Computed values

Within DFT (r2SCAN), SrMgSi (Pnma) is found to have a mean on site force constant (Sr) of 68 N/m, a mean on site force constant (Mg) of 68 N/m and a mean on site force constant (Si) of 80 N/m.

ZnSnF$_6$ (R$\bar{3}$) was studied in DFT (r2SCAN), where its mean on site force constant (Zn) equals 174 N/m, its mean on site force constant (Sn) equals 560 N/m and its mean on site force constant (F) equals 138 N/m.

Sr$_3$CuIrO$_6$ (C2/c) (at 300 kelvin) was studied in DFT (r2SCAN), where its frequency below which heat is carried in 100 nm grains (50%) equals 70 cm-1 and its frequency below which heat is carried in 100 nm grains (90%) equals 176 cm-1.

Within HSE06 + SOC, n-type conduction in ZnGa$_2$GeN$_4$ (I$\bar{4}$2m) is found to have a Seebeck coefficient at 900 K (doping 1e+18 per cm³) of -435 μV/K, a Seebeck coefficient at 900 K (doping 1e+19 per cm³) of -243 μV/K and a Seebeck coefficient at 900 K (doping 1e+20 per cm³) of -89 μV/K.